Simulation summary

Sc2Ru5ZnB2 [P4/mbm] by r2SCAN meta-GGA -> Drude plasma frequency 3.97 eV, RMS Fermi velocity 3.13 ×10⁵ m/s, ρ·λ 11.7 ×10⁻¹⁶ Ω m², ħω_p,min 2.39 eV, max. plasma freq. 6.00 eV, ρλ along the most favorable axis 5.93 ×10⁻¹⁶ Ω m²
ErPt [Pnma] by r2SCAN meta-GGA -> Drude plasma frequency 4.09 eV, RMS Fermi velocity 5.14 ×10⁵ m/s, ρ·λ 16.0 ×10⁻¹⁶ Ω m², ħω_p,min 3.38 eV, max. plasma freq. 4.58 eV, ρλ along the most favorable axis 13.0 ×10⁻¹⁶ Ω m²
Mg₃Pd₃Zn₂ [Immm] by r2SCAN meta-GGA -> Drude plasma frequency 5.95 eV, RMS Fermi velocity 9.14 ×10⁵ m/s, ρ·λ 13.3 ×10⁻¹⁶ Ω m², ħω_p,min 4.70 eV, max. plasma freq. 6.89 eV, ρλ along the most favorable axis 10.2 ×10⁻¹⁶ Ω m²
Hf2ZrAg [P4/mmm] by r2SCAN meta-GGA -> Drude plasma frequency 3.25 eV, RMS Fermi velocity 3.44 ×10⁵ m/s, ρ·λ 17.7 ×10⁻¹⁶ Ω m², ħω_p,min 2.81 eV, max. plasma freq. 3.44 eV, ρλ along the most favorable axis 15.4 ×10⁻¹⁶ Ω m²